{"formula": "chalcopyrite silver gallium diselenide", "xc": "DFT-r2SCAN", "mass density [g/cm³]": 5.60, "energy above the lowest-energy combination of other phases [meV/atom]": -39, "energy of cohesion [eV atom⁻¹]": 3.23, "expt.": "density = 5.84 g/cm³ (chalcopyrite, X-ray), cohesive energy = 3.651 eV per atom (mass spectrometry)"}